Computed values

regular Al-O bond near the interface of Al₂O₃-covered Si(001), 1.8 Å into the amorphous Al2O3 from interface 1, the upper (001) face of Si against Al2O3, total charge 0, reaction: Al-O + H2O → Al-OH + H-O by HISS (remark: one path at one site in one model; an end point may not be fully relaxed; the path dips below its start; not checked against measurements) => energy of the initial state relative to the neutral site alone and H2O in the gas 0.12 eV